First-principles data

At the LC-ωPBE-D3(BJ)/SMD//B3LYP-D4 level, the silicon nitride wet-etch step in which H2O cleaves the Si-N bond of the model cluster Si(NH2)3-NH2 in aqueous solution (model with 4 extra explicit waters, reacting associatively in pure water) (remark: this method missed its lab check; ωB97M-V's Si-N barriers are far below those from measured etch rates) shows a ΔG‡(25 °C, largest rise from reactants or any earlier minimum) of 73.6 kJ mol⁻¹ and a decadic logarithm of the Eyring–Polanyi rate per bond in s⁻¹ at 25 °C in neat water of -0.1. According to ωB97M-V/SMD//B3LYP-D4, the aqueous-phase reaction of H2O with Ge(GeH3)(OH)2-GeH3 (Ge cluster model) that breaks the Ge-Ge bond (no further explicit waters, etchant at 1 mol/L, an alternative to the lowest path found, direct path with no adduct) (remark: this method missed its lab check; ωB97M-V's barriers for Ge and SiGe are far above those from measured etch rates) has a ΔG‡(25 °C, largest rise from reactants or any earlier minimum) of 167.9 kJ mol⁻¹. According to ωB97M-V/C-PCM//B3LYP-D4, the aqueous cleavage of the Zn-O bond of Zn(OH)(H2O)2-OSn(OH)3 (a cluster model of an oxide of In, Ga, Zn or Sn, such as IGZO or ITO) by H2O2 (keeping its O-O bond) (3 extra explicit H2O, [etchant] = 1 M, incoming ligand coordinates to the metal first) (remark: this method missed its lab check; the metal has fewer neighbors than in many solids, so may react far more easily than its film; the metal may hold too few waters; ωB97M-V's barriers on metals are below measured ones; forms with a further bridge, which can be much lower, were left out) has a ΔG‡(25 °C, largest rise from reactants or any earlier minimum) of 39.6 kJ mol⁻¹ and a log10 of the Eyring rate constant per bond (s⁻¹) at 25 °C and 1 M etchant of 5.9. According to ωB97M-V/SMD//B3LYP-D4, the aqueous cleavage of the Ge-N bond of Ge(OH)3-NHGeH3 (a cluster model of germanium oxynitride) by H2O2 (keeping its O-O bond) (3 additional explicit water molecules, 1 M etchant, associative mechanism) (remark: this method missed its lab check) has a ΔG‡(25 °C, largest rise from reactants or any earlier minimum) of 53.3 kJ mol⁻¹ and a log10 of the Eyring rate constant per bond (s⁻¹) at 25 °C and 1 M etchant of 3.5. At the ωB97M-V/SMD//B3LYP-D4 level, the cleavage of the Ga–O bond by aqueous OH⁻ in the GaCl2(H2O)-OGa(OH)2(H2O) cluster model of Ga2O3 (with 3 extra water molecules treated explicitly, 1 mol L⁻¹ etchant, via hydrolysis) (remark: this method missed its lab check; the metal has fewer neighbors than in many solids, so may react far more easily than its film; the metal may hold too few waters; ωB97M-V's barriers on metals are below measured ones; forms with a further bridge, which can be much lower, were left out) shows a ΔG‡(25 °C, largest rise from reactants or any earlier minimum) of 27.8 kJ mol⁻¹ and a log10 of the Eyring rate constant per bond (s⁻¹) at 25 °C and 1 M etchant of 7.9. According to PBE0-D3(BJ)/SMD//B3LYP-D4, the aqueous cleavage of the Sn-O bond of Sn(OH)3-OZn(OH)(H2O)2 (a cluster model of an oxide of In, Ga, Zn or Sn, such as IGZO or ITO) by H2O2 (keeping its O-O bond) (pathway other than the lowest located, new ligand first coordinates at the metal center, 3 additional waters treated explicitly, 1 molar etchant) (remark: this method missed its lab check; the metal has fewer neighbors than in many solids, so may react far more easily than its film; the metal may hold too few waters; ωB97M-V's barriers on metals are below measured ones; forms with a further bridge, which can be much lower, were left out) has a ΔG‡(25 °C, largest rise from reactants or any earlier minimum) of 47.1 kJ mol⁻¹. At the DLPNO-CCSD(T)/CBS//B3LYP-D4 plus ωB97M-V/SMD solvation level, the aqueous Si-Si cleavage reaction between NH3 and the Si(SiH3)2(OH)-SiH3 cluster model of silicon (3 additional explicit water molecules, 1 M etchant, associative mechanism) (remark: this method missed its lab check; rough, as its top isn't a saddle) shows a ΔG‡(25 °C, largest rise from reactants or any earlier minimum) of 130.2 kJ mol⁻¹ and a log10 of the Eyring rate constant per bond (s⁻¹) at 25 °C and 1 M etchant of -10.0. According to ωB97M-V/C-PCM//B3LYP-D4, Si-Ge bond breaking by H2O in the water-solvated SiH2(GeH3)-GeH3 cluster model of SiGe (no extra explicit waters, [etchant] = 1 mol/L, direct path with no adduct formed) (remark: this method missed its lab check; ωB97M-V's barriers for Ge and SiGe are far above those from measured etch rates) has a ΔG‡(25 °C, largest rise from reactants or any earlier minimum) of 163.3 kJ mol⁻¹ and a decadic logarithm of the Eyring–Polanyi rate per bond in s⁻¹ at 25 °C in neat water of -15.8. According to PBE0-D3(BJ)/SMD//B3LYP-D4, the breaking of the In-N bond in a cluster model of InN, InCl2(H2O)-NHIn(OH)2(H2O), by HF with H3O⁺ participation in the aqueous phase (3 additional explicit water molecules, 1 M preassociated etchant, incoming ligand binds to the metal first) (remark: this method missed its lab check; the metal has fewer neighbors than in many solids, so may react far more easily than its film; the metal may hold too few waters; ωB97M-V's barriers on metals are below measured ones; forms with a further bridge, which can be much lower, were left out) has a ΔG‡(25 °C, largest rise from reactants or any earlier minimum) of 68.7 kJ mol⁻¹ and a base-10 logarithm of the per-bond Eyring rate in s⁻¹ at 25 °C and a pre-associated etchant concentration of 1 mol L⁻¹ of 0.8. At the ωB97M-V/C-PCM//B3LYP-D4 level, the aqueous cleavage of the Si-O bond of Si(CH=CH2)(CH3)2-OSiH3 (a cluster model of a silylated oxide or low-k film) by water (helped by H3PO4) (3 additional explicit water molecules, 1 M etchant, associative mechanism) (remark: this method missed its lab check) shows a ΔG‡(25 °C, largest rise from reactants or any earlier minimum) of 117.4 kJ mol⁻¹ and a log10 of the Eyring rate constant per bond (s⁻¹) at 25 °C and 1 M etchant of -7.8. At the PBE0-D3(BJ)/SMD//B3LYP-D4 level, aqueous hydrolysis of the B-N bond in the boron nitride cluster model B(OH)2-NHBH2 (alternative associative route rather than the lowest found, in neat water with 3 additional explicit waters) (remark: this method missed its lab check; a structure keeps a stray imaginary mode) shows a ΔG‡(25 °C, largest rise from reactants or any earlier minimum) of 99.0 kJ mol⁻¹. At the PBE0-D3(BJ)/SMD//B3LYP-D4 level, the aqueous cleavage of the Si-H bond of Si-H at a corner of a ten-atom cage cut from silicon and capped with H, as on a (111) face (a cluster model of silicon) by water (helped by NH3) (3 additional explicit water molecules, 1 M etchant, associative pathway, not the lowest path found) (remark: this method missed its lab check) shows a ΔG‡(25 °C, largest rise from reactants or any earlier minimum) of 110.3 kJ mol⁻¹.